With r²SCAN with HSE06 band edges, we obtain for interstitial silicon in monoclinic Al₇BN₈ (Cm) (ordered alloy) (remark: a lower state may be missing; the host's gap may be too narrow) a (-/0) CTL above the VBM of 3.86 eV, a (-/0) CTL below the CBM of 1.23 eV, a (2-/-) CTL above the VBM of 4.54 eV and a (2-/-) CTL below the CBM of 0.54 eV.
With DFT-r2SCAN, we obtain for interstitial H next to interstitial O in monoclinic HfO2 (P21/c) (net spin 1 μB at charge +2 and 0 μB at charge +1, in a metastable form at charge +1) (remark: the pair isn't bound at some charges; one charge is only metastable; this method missed its lab check) a (+/2+) CTL above the VBM of 0.23 eV and a (+/2+) CTL below the CBM of 4.35 eV.
Calculations on a single interstitial Ti atom in a-HfSiO₄ (mean of per-cell minimum-energy sites) with PBEsol on r²SCAN geometries (remark: not checked against measurements; a learned potential made the glass) yield a (3+/4+) CTL above the VBM of 1.95 eV.
Calculations on an oxygen divacancy in corundum (Al₂O₃) (spin magnetic moments of 0 and 1 μB in charge states +2 and +1, respectively) with DD-r²SCAN yield a (+/2+) CTL above the VBM of 4.84 eV and a (+/2+) CTL below the CBM of 5.31 eV.
Calculations on a pair made of an indium-for-zinc substitution and a vacant selenium site in sphalerite ZnSe (ground-state configuration in each charge state) with DFT-HSE06 (remark: not checked against measurements) yield a (-/+) CTL above the VBM of 2.11 eV, a pressure coefficient of the (+1/-1) transition level relative to the valence band maximum of -67 meV/GPa and a pressure derivative of the (+1/-1) level depth below the conduction-band minimum of 139 meV/GPa.
Calculations on Cr on Cd's site in zinc-blende CdTe (F-43m) (net spin 3 μB at charge +1 and 4 μB at charge 0) with DFT-r2SCAN (remark: this method missed its lab check) yield a (0/+) CTL above the VBM of 0.21 eV and a (0/+) CTL below the CBM of 0.97 eV.
With DFT-r2SCAN, we obtain for a silicon-for-hafnium substitution in ordered Hf₀.₅Zr₀.₅O₂ (Pc) (total spin moment of 0 μB in the 0 charge state and 1 μB in the -1 charge state, with a metastable structure in the 0 charge state) (remark: this method missed its lab check) a (-/0) CTL above the VBM of 4.02 eV and a (-/0) CTL below the CBM of 0.44 eV.
With DD-RSH-CAM, we obtain for interstitial chromium in orthorhombic Si₂CN₄ (Aea2) (remark: a lower state may be missing; less sure for a partly filled d or f shell; this method missed its lab check) a (+/2+) CTL above the VBM of 3.56 eV, a (+/2+) CTL below the CBM of 3.90 eV, a (0/+) CTL above the VBM of 4.62 eV, a (0/+) CTL below the CBM of 2.83 eV, a (2-/0) CTL above the VBM of 5.75 eV and a (2-/0) CTL below the CBM of 1.71 eV.
Calculations on a pair made of a silicon-for-indium substitution and interstitial hydrogen in ZB InP (ground-state configuration in each charge state) with DFT-HSE06 (remark: the pair may not be bound) yield a (0/2+) CTL above the VBM of 0.76 eV, a pressure coefficient of the (+2/0) transition level relative to the valence band maximum of -43 meV/GPa and a pressure derivative of the (+2/0) level depth below the conduction-band minimum of 132 meV/GPa.
Calculations on a silver-for-tin substitution in rutile SnO₂ (spin magnetic moments of 1 and 2 μB in charge states 0 and -1, respectively) with HISS (remark: this method missed its lab check) yield a (-/0) CTL above the VBM of 1.71 eV and a (-/0) CTL below the CBM of 2.34 eV.
With DFT-r2SCAN, we obtain for a single interstitial La atom in a-GeO₂ (mean of per-cell minimum-energy sites) (remark: not checked against measurements; a learned potential made the glass; charge or spin leaves the guest in some cells) a (0/+) CTL above the VBM of 3.73 eV.
Calculations on a pair made of a hafnium-for-aluminum substitution and a magnesium-for-aluminum substitution in wurtzite AlN (P6₃mc) (ground-state configuration in each charge state) with HSEsol (remark: not checked against measurements) yield a (-/0) CTL above the VBM of 5.37 eV, a pressure coefficient of the (0/-1) transition level relative to the valence band maximum of 12 meV/GPa and a pressure derivative of the (0/-1) level depth below the conduction-band minimum of 31 meV/GPa.
With HISS, we obtain for a pair made of a sulfur-for-carbon substitution and interstitial nitrogen in 4H-SiC (C_h site, net magnetic moment 0 μB at q = +1 and 1 μB at q = 0, not the lowest-energy form but a metastable one at q = 0) (remark: one charge is never the lowest (negative U); this method missed its lab check) a (0/+) CTL above the VBM of 3.36 eV and a (0/+) CTL below the CBM of 0.32 eV.
Calculations on a vanadium-for-gallium substitution in tetragonal ordered Ga₀.₅Al₀.₅Sb (P4̄m2) (ordered alloy) with r²SCAN+rVV10 with HSE06 band edges (remark: spin-orbit coupling matters here, and is left out; less sure for a partly filled d or f shell; this method missed its lab check) yield a (-/0) CTL above the VBM of 0.97 eV and a (-/0) CTL below the CBM of 0.12 eV.
Calculations on B on Si's site next to Hf on Si's site in alpha-quartz SiO2 (P3221) (in its lowest form at each charge) with DD-r²SCAN (remark: not checked against measurements) yield a (-/0) CTL above the VBM of 3.77 eV, a pressure coefficient of the (0/-1) transition level relative to the valence band maximum of 32 meV/GPa and a pressure derivative of the (0/-1) level depth below the conduction-band minimum of 97 meV/GPa.
With DFT-r2SCAN, we obtain for nitrogen incorporated in place of oxygen in an amorphous Ga-Zn-O network (Ga-to-Zn ratio of 1 to 2) (O site, d(O–Ga) = 1.89, 1.95 Å and d(O–Zn) = 2.09, 2.15 Å in the pristine structure) (remark: a learned potential made the glass; not checked against measurements, and a related check on crystals missed; one site in one model; may include the glass's own relaxation) a (-/+) CTL above the VBM of 0.95 eV.
Calculations on Pd on Al's site in InAl7N8 (Cm) (an ordered alloy, on the 2a site with 4 N neighbours at a mean 1.91 Å) with G0W0@r²SCAN + r²SCAN relaxation energies (remark: less sure for a partly filled d or f shell; an unsure finite-size correction; the host's gap may be too narrow; not converged with the cell's size; not checked against measurements) yield a (3-/2-) CTL above the VBM of 4.45 eV.
With r²SCAN with HSE06 band edges, we obtain for interstitial Ti in cubic Sc2O3 (Ia-3) (remark: a lower state may be missing; less sure for a partly filled d or f shell; the host's gap may be too narrow) a (+/2+) CTL above the VBM of 4.06 eV, a (+/2+) CTL below the CBM of 1.63 eV, a (0/+) CTL above the VBM of 4.59 eV, a (0/+) CTL below the CBM of 1.10 eV, a (-/0) CTL above the VBM of 5.14 eV and a (-/0) CTL below the CBM of 0.55 eV.
Calculations on interstitial tantalum in monoclinic ZrO₂ with DD-RSH-CAM (remark: a lower state may be missing; spin-orbit coupling matters here, and is left out; less sure for a partly filled d or f shell; this method missed its lab check) yield a (-/0) CTL above the VBM of 5.45 eV and a (-/0) CTL below the CBM of 0.88 eV.
Calculations on Ca on Ga's site next to Cd on Ga's site in wurtzite GaN (P63mc) (net spin 1 μB at charge +1 and 0 μB at charge 0) with DFT-HSE06 (remark: the spin is unsure; may be a broken-symmetry spin state) yield a (0/+) CTL above the VBM of 0.04 eV and a (0/+) CTL below the CBM of 3.18 eV.
Calculations on Hf on La's site next to Hf on La's site in hexagonal La2O3 (P-3m1) (in its lowest form at each charge) with DFT-HSE06 (remark: its two charges lie on unlike sites or axes; not checked against measurements) yield a (0/2+) CTL above the VBM of 4.61 eV.
Calculations on an extra Sb atom in amorphous sp²-bonded BN (mean of per-cell minimum-energy sites) with r²SCAN+rVV10 on r²SCAN geometries (remark: not checked against measurements; the glass is a bond-switching model; inside a band) yield a (2+/3+) CTL above the VBM of -0.46 eV.
With DFT-HSE06, we obtain for a manganese-for-boron substitution in c-BN (remark: less sure for a partly filled d or f shell; the host's gap may be too narrow; this method missed its lab check) a (+/2+) CTL above the VBM of 0.34 eV, a (+/2+) CTL below the CBM of 5.45 eV, a (0/+) CTL above the VBM of 1.75 eV, a (0/+) CTL below the CBM of 4.04 eV, a (-/0) CTL above the VBM of 2.88 eV and a (-/0) CTL below the CBM of 2.91 eV.
With HISS, we obtain for Zn on Si's site next to interstitial Co in diamond cubic Si (Fd-3m) (net spin 0 μB at charge +1 and 1 μB at charge 0) (remark: may be a broken-symmetry spin state; the spin is unsure; this method missed its lab check) a (0/+) CTL above the VBM of 0.19 eV and a (0/+) CTL below the CBM of 1.23 eV.
With r²SCAN+rVV10 with HSE06 band edges + a hydrogenic model with r²SCAN's band mass, we obtain for an erbium-for-lead substitution in rock-salt PbSe (remark: spin-orbit coupling matters here, and is left out; this method missed its lab check; 4f levels left out) a (0/+) CTL above the VBM of 0.72 eV and a (0/+) CTL below the CBM of 0.00 eV.
Calculations on P_W defect in a free-standing 2H-WSe₂ monolayer with DFT-HSE06 (remark: such values missed their lab check) yield a (2-/-) CTL above the VBM of 2.49 eV, a (2-/-) CTL below the CBM of -0.42 eV and a defect level ε(-1/-2) with respect to the vacuum level of -2.98 eV.
With DD-PBE0 on r²SCAN geometries, we obtain for an interstitial Sb atom in a-SiC:H with 42% H (mean of per-cell minimum-energy sites) (remark: not checked against measurements; the glass is a bond-switching model) a (0/+) CTL above the VBM of 1.50 eV and a (-/0) CTL above the VBM of 2.67 eV.
With DD-RSH-CAM, we obtain for B on As's site in Al2SbAs (P-4m2) (an ordered alloy) (remark: spin-orbit coupling matters here, and is left out; may be too deep) a (-/0) CTL above the VBM of 0.30 eV, a (-/0) CTL below the CBM of 1.12 eV, a (2-/-) CTL above the VBM of 0.57 eV and a (2-/-) CTL below the CBM of 0.85 eV.
With DD-RSH-CAM, we obtain for interstitial phosphorus in galena (PbS) (Fm3̄m) (remark: a lower state may be missing; spin-orbit coupling matters here, and is left out; this method missed its lab check) a (-/3+) CTL above the VBM of 0.32 eV and a (-/3+) CTL below the CBM of 0.27 eV.
With DFT-HSE06, we obtain for O on N's site in Si2N2O (Cmc21) (net spin 1 μB at charge -2 and 0 μB at charge -3) (remark: one charge is never the lowest (negative U)) a (3-/2-) CTL above the VBM of 5.97 eV and a (3-/2-) CTL below the CBM of 0.63 eV.
With DFT-HSE06, we obtain for Ir on Sc's site in ScAl7N8 (Cm) (an ordered alloy) (remark: spin-orbit coupling matters here, and is left out; less sure for a partly filled d or f shell; the host's gap may be too narrow) a (2-/-) CTL above the VBM of 4.27 eV and a (2-/-) CTL below the CBM of 1.07 eV.
With HSE06 on r²SCAN geometries, we obtain for an extra Fe atom in organosilicate glass (SiCOH) with one methyl group to each Si (mean over cells' lowest sites) (remark: not checked against measurements; the glass is a bond-switching model) a (+/2+) CTL above the VBM of 2.61 eV, a (0/+) CTL above the VBM of 3.73 eV and a (-/0) CTL above the VBM of 5.80 eV.